| formula | symmetry | system | theory | remark | result |
|---|---|---|---|---|---|
| zircon (ZrSiO₄) | - | Sn incorporated on the Si sublattice (Sn_Si) | r²SCAN with HSE06 band edges | the host's gap may be too narrow | transition level (0/-2) above Ev 5.16 eV; transition level (0/-2) below Ec 1.29 eV |
| cubic zinc-blende ZnO with Si substituted on 2.08% of the cation sites and 2.08% of the cation sites left vacant for charge compensation | - | cell and ions relaxed to zero stress, single Zn₄₆SiO₄₈ SQS cell | DFT (r2SCAN) | not checked against measurements | a 4.547 Å |
| amorphous In-Ga-Zn oxide (In:Ga:Zn = 1:4:1) | - | Ga atom (bonded to 4 O; 3.37 Å from the defect) at an O vacancy (charge +2; the missing O was bonded to 3 Ga; nearest metals Ga at 2.4 Å, Ga at 2.8 Å, Ga at 2.9 Å, Ga at 3.2 Å and Ga at 3.3 Å) | DFT (r2SCAN) | such values missed their lab check; a learned potential made the glass; includes a lasting rearrangement of the glass | NQCC C_Q for Ga-71 21.7 MHz; electric field gradient asymmetry parameter 0.21 |
| solid In(C13H25N2)(Me)2 (C13H25N2 has SMILES CC(=CC(C)=NC(C)(C)C)[N-]C(C)(C)C) | - | molecular crystal, space group Fdd2, 2 formula units per primitive cell, hypothetical packing copied from the Al analogue | rev-vdW-DF2 | this method missed its lab check on differences between like compounds; the real compound may be bridged, and far less volatile; this functional's sublimation energies depend on the pseudopotentials | magnitude of the static lattice energy (vibrations neglected) 114.8 kJ mol⁻¹; ΔH_sub(298 K) estimated as ΔE_static − 2RT 109.9 kJ mol⁻¹; negative of the intermolecular lattice energy 115.9 kJ mol⁻¹; energy change on relaxing an isolated molecule from its crystal geometry -1.1 kJ mol⁻¹ |
| amorphous In-Zn oxide (In:Zn = 2:1) | - | Zn atom (neighbours O at 1.87, 1.98, 2.08 and 2.11 Å; nearest metal Zn at 2.71 Å), defect-free, quenched sample 6 | r²SCAN ΔSCF | not checked against measurements; a learned potential made the glass | EB(Zn 2p) − ⟨EB(Zn 2p, defect-free film)⟩ 0.23 eV |
| C-type scandium oxide | - | Re incorporated on the Sc sublattice (Re_Sc), substitutional site 8a, coordination number 6 with O ligands, mean bond length at the site 2.12 Å | r²SCAN with HSE06 band edges | spin-orbit coupling matters here, and is left out; less sure for a partly filled d or f shell; an unsure finite-size correction; the host's gap may be too narrow | transition level (+4/+3) above Ev 1.13 eV; transition level (+4/+3) below Ec 4.56 eV |
| cubic BAs (boron arsenide) | F4̄3m | oxygen on the arsenic sublattice at the B-core 30° Shockley partial dislocation, Burgers vector 1/6⟨112⟩, line along ⟨110⟩, glide plane (111), core structure: glide set, with its core atoms paired along the line, one defect per 13.5 Å of line | HSE06 on r²SCAN geometries | not checked against measurements; an electronic state is unsure | thermodynamically stable defect charge state at the core, midgap Fermi level 0.00 e; equilibrium charge state q in the bulk for EF = E_VBM + Eg/2 0.00 e; charge transition level ε(+1/0) at the dislocation core, relative to the bulk VBM 0.65 eV; charge transition level ε(0/-1) at the dislocation core, relative to the bulk VBM 0.94 eV; +1/0 charge-state transition energy in the bulk crystal, away from the dislocation, referenced to the bulk valence band edge 0.44 eV; 0/-1 charge-state transition energy in the bulk crystal, away from the dislocation, referenced to the bulk valence band edge 0.98 eV |
| wurtzite ZnO | P63mc | Bi on Zn's site, net spin 1 μB at charge +2 and 0 μB at charge +1 | DFT (r2SCAN) | one charge would lose its carrier to a band; such barriers missed their lab check, and real ones can be far lower | ΔEb for hole capture, q = +1 (classical, from potential energy curves along the configuration coordinate) 0.40 eV |
| layered hexagonal polymorph of Al₀.₇₅Sc₀.₂₅N (kept unbuckled) containing 8.33% beryllium in its cation sublattice and 8.33% oxygen in its anion sublattice | - | cell and ions relaxed to zero stress, single Al₃₂Sc₁₂Be₄N₄₄O₄ SQS cell | r²SCAN+rVV10 | - | average AIM (Bader) charge of Al 2.52 e; average AIM (Bader) charge of Be 1.75 e; average AIM (Bader) charge of Sc 1.89 e; average AIM (Bader) charge of N -2.35 e; average AIM (Bader) charge of O -1.68 e |
| baddeleyite-type hafnium oxide | - | vanadium incorporated on the Hf sublattice, charge -2, spin 3/2, about C1 symmetry, nucleus: O with 3 Hf at 2.09 to 2.21 Å and 1 V at 2.28 Å, 2.28 Å from the atom with the most spin | DD-PBE0 on HSE06 geometries | - | ¹⁷O hyperfine coupling (Axx + Ayy + Azz)/3 -1.82 MHz; anisotropic part b of the ¹⁷O hyperfine interaction (A∥ = a_iso + 2b) 0.59 MHz; e²qQ/h for ¹⁷O 0.41 MHz; N↑ − N↓ in the atom's Voronoi cell 0.032 electrons |
| (111) face of bare aluminum | - | ordered monolayer of the phosphonic acid C18H39O3P (R-PO(OH)2 → RPO3H* + ½ H2, R = octadecyl), surface density 4.84 molecules per nm², 1 in each cell | rev-vdW-DF2 | this kind of calculation missed its lab check | d_SAM (top uncoated-surface atom to top adsorbate atom, excl. H) 22.0 Å |
| ZnSe (zinc selenide) | - | H–H complex (Hᵢ–Hᵢ), charge 0, atom: Zn with 4 Se at 2.44 to 2.46 Å, 4.6 Å from the defect | PBEsol ΔSCF on r²SCAN geometries | such values missed their lab check, which had only other elements | ΔEB(Zn 2p) relative to the perfect crystal -0.02 eV |
| amorphous GeSe2 | - | one N2 molecule, at one cell's bottleneck, centred 2.51 Å from the nearest atom of the undisturbed glass, closest contact N to Se 2.97 Å | PBE0-D3(BJ) on r²SCAN+rVV10 geometries | not checked against measurements; a learned potential made the glass | permeation energy barrier ΔE_perm (top of the easiest pathway through the glass, with the free gas as zero) 0.56 eV; diffusion activation energy ED (maximum along the most favourable pathway through the glass, measured from the most stable site) 0.83 eV |
| β-Si₃N₄(0001) with 6.0 × 10¹⁴ NH₂/cm² and 6.0 × 10¹⁴ NH/cm² | - | etch step (*N)2(*NH)Si(OH) + HCl(g) → (*N)2(*NH)SiCl + H2O(g) (HCl replacing OH), 1.50 nm² slab model | transition-state theory on r²SCAN+rVV10 | this method missed its lab check on barriers; a higher saddle may lie on the way | log10 reaction rate (s⁻¹ per free site, from gas, 1 Torr, 250 °C) -12.1; log10 reaction rate (s⁻¹ per free site, from gas, 1 Torr, 600 °C) -6.1 |
| OH adsorbed on AlN(0001), with OH on three in four of the top Al atoms and H2O on the rest | - | coverage 1.00 per nm², reacted: OH2 (with H from the surface, unbound) | r²SCAN+rVV10 | the slab has an unscreened polarization field; the surface is metastable, as it has a lower form | net Bader charge of the original adsorbate species -0.23 e; E_vac(after adsorption) − E_vac(before adsorption) 0.24 eV; adsorbate magnetic moment, Hirshfeld spin analysis, magnitude 0.58 μ_B |
| MgZn7Se8 | F-43m | C on Se's site, an ordered alloy, on the 16e site with 3 Zn + 1 Mg neighbours at a mean 2.47 Å | r²SCAN with HSE06 band edges | such peaks were too low in GaN | PL band maximum ħω_max for radiative capture of a VBM hole in charge state -2 1.45 eV |